r2SCAN+rVV10 run on Ag2SiS3 (space group Imm2), (121) facet finished: surface formation energy = 0.5 J m⁻²